Crystal	Case	Functional	Result
gaseous WF4(OH)⁺	singlet, cation of: tetrafluoro(hydroxo)tungsten	ωB97X-D3(BJ)	W-F distance (center to ligand) 1.805 Å; W-O distance 1.752 Å; smallest F-W-F angle 86 degrees; largest F-W-F angle 150 degrees; smallest F-W-O angle 105 degrees; largest F-W-O angle 107 degrees
the transition state of the gas-phase reaction WF6 + cyclo[OSiH2OSiH2] → W(OSiH2OSiH2F)F5	singlet path; second reactant: a molecular model of a siloxane ring of two Si; surface modeled: silica	ωB97X-D3(BJ)	W-F distance (breaking bond) 2.16 Å; W-F Mayer bond order (breaking bond) 0.42; Si-O distance (breaking bond) 1.90 Å; Si-O Mayer bond order (breaking bond) 0.57; W-O distance (forming bond) 2.01 Å; W-O Mayer bond order (forming bond) 0.70
encounter complex in the gas-phase protolytic reaction of WOF4 with CH3OH yielding WO(CH3O)F3 and HF	singlet	ωB97X-D3(BJ)	W-F distance (bond that the reaction breaks) 1.87 Å; W-F Mayer bond order (bond that the reaction breaks) 0.96; H-O distance (bond that the reaction breaks) 0.97 Å; H-O Mayer bond order (bond that the reaction breaks) 0.94; W-O distance (bond that the reaction forms) 2.35 Å; W-O Mayer bond order (bond that the reaction forms) 0.26
ligand redistribution WF6(g) + AlI3(g) → WF5I(g) + AlFI2(g)	-	ωB97X-D3(BJ)	W-F distance (reacting bond in the first reactant) 1.84 Å; W-F Mayer bond order (reacting bond in the first reactant) 1.09; Hirshfeld charge on the W in the first reactant 0.99 e; Al-I distance (reacting bond in the second reactant) 2.43 Å; Al-I Mayer bond order (reacting bond in the second reactant) 1.29; Hirshfeld charge on the Al in the second reactant 0.35 e